Calculated properties

crystal, space group, theory, bulk modulus [GPa], expt.
Mo, Im-3m, r2SCAN meta-GGA, 273, "bulk modulus = 273 GPa (bcc, 298 K)"